Simulation summary

Crystal & Functional & Ga-H bond distance to the departing ligand in the reactant complex [Å] & Total Wiberg-Mayer bond order to the dissociating ligand & Compliance-based force constant of the bond that breaks [N/m] & q$_{Bader}$(LG), reactant (LG = leaving group) [e] & ΔE$_{elec}$ for dissociation into unrelaxed fragments [kJ/mol] \\
\hline
the gas-phase reaction GaH2(OMe) → GaH(OMe) + H & PBE0-D3(BJ) & 1.549 & 0.91 & 231 & -0.37 & 336 \\